Calculated properties

the elementary step CH₃CNCH₃* → CH₃NCCH₂* + H* on the Al/Cu-terminated η2-CuAl(001) surface, with cell axes ordered b < c < a was studied in r²SCAN+rVV10//rev-vdW-DF2 (remark: the same calculation in rev-vdW-DF2 missed its lab check), where its activation barrier relative to the adsorbed reactant equals 1.27 eV.
Within RPBE//rev-vdW-DF2, the surface reaction SiH(CH₃)₃_ads → SiH(CH₃)₂_ads + CH₃_ads on Mo(110) with a Si precoverage of 10.7 × 10¹⁴ atoms/cm² (simulation cell of 1.12 nm² in the surface plane) (remark: the reactant is unbound in this method, so this means little) is found to have an activation barrier relative to the adsorbed reactant of 1.55 eV.
Within r²SCAN-D4//ωB97X-D3(BJ), the gas-phase reaction WOCl₃I + HI → WOCl₂I₂ + HCl (remark: the same calculation in ωB97M-V missed its lab check on transition metals' reaction enthalpies) is found to have a ΔrH(298 K) of 9.4 kJ mol⁻¹.
Within DFT-r2SCAN, an O atom (bonded to 1 In and 3 Ga; to 1 In and 2 Ga without the defect; 2.87 Å from the defect) at interstitial H (charge -1; as H on metal; nearest metals Ga at 1.5 Å, Ga at 2.6 Å, Ga at 2.7 Å, In at 2.8 Å and Ga at 3.1 Å) in amorphous In-Ga-O with In:Ga = 1:5 (remark: not checked against measurements; a learned potential made the glass; usually not the lowest form at this charge; includes a lasting rearrangement of the glass; without the cell's charged background, about 0.2 eV higher per unit of positive charge; with the core hole its sign may differ) is found to have an initial-state chemical shift of the O 1s binding energy from its mean in the defect-free film of 0.12 eV and a change in the atom's initial-state O 1s binding energy on introducing the defect of 0.17 eV.
The Pt(Al) defect in corundum (Al₂O₃) (lowest-energy configuration for each charge state) was studied in DFT-r2SCAN (remark: the supercell may bias an open shell's anisotropy; not checked against measurements), where its lowest eigenvalue of the elastic dipole tensor in charge state 0 (positive for lattice expansion) equals 11.5 eV, its median of the three elastic dipole tensor eigenvalues for the defect with charge 0 (positive when the crystal tends to expand) equals 13.0 eV and its largest eigenvalue of the defect force-dipole tensor at charge 0 (positive when the defect expands the lattice) equals 20.4 eV.
Within transition-state theory on r²SCAN+rVV10, the isolated Ag adatom on Zn(0001) at an A step (square microfacet) (remark: this method missed its lab check on barriers) is found to have a single-path hop rate of a step-attached adatom along the step foot at 25 °C of 7.2e+07 s⁻¹, a single-path hop rate of a step-attached adatom along the step foot at 100 °C of 5.7e+08 s⁻¹, a single-path hop rate of a step-attached adatom along the step foot at 250 °C of 6.1e+09 s⁻¹ and a single-path hop rate of a step-attached adatom along the step foot at 400 °C of 2.2e+10 s⁻¹.
Within RPBE on rescaled rev-vdW-DF2 geometries, W in place of one Ru atom in the top plane of the Ru(10-11) surface (remark: the same calculation in rev-vdW-DF2 missed its lab check on pure metals) is found to have a W_Ru defect formation energy with chemical potentials from solid W and solid Ru of 0.09 eV and a segregation energy E_seg with respect to the same type of site at a depth of 4.4 Å (negative if this site is favoured) of 0.35 eV.
the short-circuited MoN/wz-ZnO/MoN heterostructure (N-terminated electrodes, all layers (0001)-oriented) (monodomain ferroelectric 8 cation layers thick, NiAs-type MoN constrained to its in-plane lattice, abrupt interfaces) was studied in r²SCAN+rVV10 (remark: not checked against measurements), where its mean out-of-plane polar cation–anion off-centring in the bulk material equals 0.63 Å.
Mo interstitial in a-TiSi₂O₆ (net charge +1, mean of per-cell minimum-energy sites) was studied in DFT-r2SCAN (remark: a learned potential made the glass), where its Mo Bader charge equals 1.69 e and its M_tot equals 1 Bohr magnetons.
Within rev-vdW-DF2, WOCl₄* dissociation to WCl₄* + O* over O-precovered (12.1 nm⁻²), Si-terminated tetragonal WSi₂(112) (simulation cell of 1.24 nm² in the surface plane) (remark: the barrier may be far too high, as the path may not begin at the reactant's lowest pose; the surface itself rearranges; the layer rearranges into a higher form than its reference, and a lower one may exist; may include a further rebuilding of the surface) is found to have a stretched W-O bond length in the TS geometry (bond breaking) of 3.01 Å, a TS imaginary mode frequency with a frozen slab (absolute value) of 37 cm^-1, a transition-state net Bader charge of the adsorbate of -2.39 e and a ZPE correction to Ea,fwd of 0.00 eV.
Within r²SCAN+rVV10, polar orthorhombic ZrO₂ (space group 29) with cation-site La at 6.25% and compensating O vacancies on 1.56% of the O sublattice ((001) layer, +2% biaxial strain, one quasi-random Zr₃₀La₂O₆₃ structure, lowest polarization-inversion path found with no constraint on the path, 32 formula units) (remark: not checked against measurements) is found to have a polarization reversal barrier of 33.5 meV per formula unit.
Within DD-RSH-CAM, the Er(Al) defect in Al₃InAs₄ [P4̄3m] (ordered phase of the alloy) is found to have a distance between Er and its nearest neighbor As in the 0 charge state of 2.75 Å and a Δr(Er) from the lattice site, q = 0 of 0.03 Å.
The Os(Ti) defect in tetragonal TiSrO₃ [I4/mcm] (charge 0, spin 1, about C1 symmetry, nucleus: Ti with 6 O at 1.89 to 2.02 Å, 3.94 Å from the atom with the most spin) was studied in DFT-HSE06 (remark: not checked against measurements; some of the distortion may be the host's own), where its CQ(⁴⁷Ti) equals 8.09 MHz and its quadrupole asymmetry parameter equals 0.42.
Within HSE06 on r²SCAN geometries, an In atom (bonded to 5 O and 1 H; to 5 O without the defect; 2.17 Å from the defect) at interstitial H (charge -1; as H on metal; nearest metals Zn at 1.6 Å, Zn at 1.9 Å, In at 2.2 Å, Zn at 3.0 Å and In at 3.4 Å) in amorphous In-Zn-O with In:Zn = 1:2 (remark: such values missed their lab check, which had only other elements; a learned potential made the glass; usually not the lowest form at this charge) is found to have a nuclear quadrupole interaction constant C_Q(¹¹⁵In) of 152 MHz.
the gas-phase reaction AlH(CH₃)₂ + HBr → AlH(CH₃)Br + CH₄ was studied in r²SCAN-D4//ωB97X-D3(BJ), where its ΔrH(298 K) equals -171.8 kJ mol⁻¹.
Within DFT-PBEsol, Ge solute substituting for Ta at the 71° mixed dislocation with Burgers vector 1/2⟨111⟩ in Ta [Im3̄m] (b = 1/2⟨111⟩, line direction ⟨111⟩, slip plane (110), defect spacing of 8.5 Å along the line) is found to have a dNN(Ge) in the bulk of 2.83 Å and a Lowdin charge of Ge, bulk of -0.45 e.
Within r²SCAN+rVV10//rev-vdW-DF2, Ir(CH2CHCHCH2)Cp adsorbed on Ir(100) (remark: the same calculation in rev-vdW-DF2 missed its lab check on binding energies) is found to have a free energy of adsorption with harmonic vibrational contributions at 200 °C and 10 Pa of -0.61 eV, a free energy of adsorption with harmonic vibrational contributions at 300 °C and 10 Pa of -0.34 eV and a free energy of adsorption with harmonic vibrational contributions at 400 °C and 10 Pa of -0.07 eV.
An O atom (bonded to 2 In, 1 Ga and 1 Zn at 2.01 to 2.15 Å) in amorphous In-Ga-Zn oxide (In:Ga:Zn = 5:1:3) (defect-free, quenched sample 6) was studied in LAK on r²SCAN geometries (remark: such values missed their lab check; a learned potential made the glass), where its ¹⁷O quadrupole coupling C_Q (eQV_zz/h) equals 1.95 MHz.
diffusion of the Si vacancy along the coincidence interface of Si-terminated NiSi2(111) with Ta-terminated WC-type TaN(0001) (near-coincidence 7:12 cell, rotated through 10.9°, TaN layer under -1% and -1% in-plane strain) was studied in DFT-r2SCAN (remark: this method missed its lab check; an idealized interface), where its defect formation energy at the boundary minus that of the same defect in bulk NiSi₂ equals 0.18 eV.
Within DFT-r2SCAN, Cu on In's site at the P core of the perfect 60° dislocation in InP [F-43m] (Burgers vector 1/2⟨110⟩, line along ⟨110⟩, glide plane (111), core structure: glide set, with a 5/7 ring and a single period, one defect per 16.7 Å of line) (remark: this method missed its lab check in Si; the core shifts or is rebuilt, so it depends on the defects' spacing; includes the potential of a charged line, which depends on the cell) is found to have a binding energy to the dislocation (positive = attractive) at a Fermi level 0.53 eV above the VBM of 1.60 eV and a binding energy to the dislocation (positive = attractive) at a Fermi level 0.89 eV above the VBM of 0.44 eV.
An In atom (neighbours O at 2.08, 2.16 and 2.25 Å; nearest metal Ga at 3.14 Å; 3.79 Å from the defect) with the most spin in its sphere at an O vacancy holding one H (charge 0; as H on metal; the missing O was bonded to 2 In, 1 Ga and 1 Zn; nearest metals Ga at 1.8 Å, Zn at 2.0 Å, In at 2.3 Å, In at 3.6 Å and In at 3.7 Å) in amorphous InGaZnO₄ quenched at 270 K/ps was studied in DFT-r2SCAN (remark: a learned potential made the glass; this form is never the stable one in HSE06), where its local s spin magnetization inside the PAW sphere equals 0.192 electrons, its p spin population ρp inside the atom's PAW sphere equals 0.062 electrons and its local d spin magnetization in the PAW sphere equals 0.005 electrons.
The reaction Hf-O + HCl → Hf-Cl + H-O of one molecule with one Hf-O bond in a-Hf₂Si₂O₅N₂ (one Hf–O bond (2.24 Å) selected for a low-lying TS, with 3 O and 2 N on the attacked Hf, and 1 Si and 2 Hf on the leaving O, whose other bonds make angles of 110° and 112° with it) was studied in r²SCAN+rVV10 (remark: a learned potential made the glass; other bonds change too; the molecule falls apart with no barrier; the attacked bond doesn't fully break; includes a lasting rearrangement of the glass), where its reaction-energy zero-point correction ΔZPE (free gas and pristine glass as reference) equals 0.17 eV.
The Rh(Al) defect in yttrium aluminum garnet (Al₅Y₃O₁₂) (site 16a, first shell 6 × O at 1.92 Å on average, in the dopant's best-case growth limit, with Rh at -0.43 eV and Al at -6.49 eV versus their elemental reference phases) was studied in r²SCAN with HSE06 band edges (remark: a lower state may be missing; the defect may not keep this charge in a larger cell; an unsure finite-size correction; not checked against measurements), where its defect formation energy of the +4 charge state for EF at the valence band edge equals -2.35 eV.
Within ωB97M-V/SMD//B3LYP-D4, the Ge–H bond of the SiGe model cluster GeH(SiH₃)₂–H oxidized by aqueous H₂O₂ in the presence of NH₃ (3 extra waters included explicitly, relative to the preassociated etchant at 1 M, single-step oxidation path) (remark: this method missed its lab check) is found to have an electronic energy of the reactant complex relative to the isolated reactants of -25.1 kJ mol⁻¹ and a product complex (PC) electronic energy relative to infinitely separated reactants of -382.1 kJ mol⁻¹.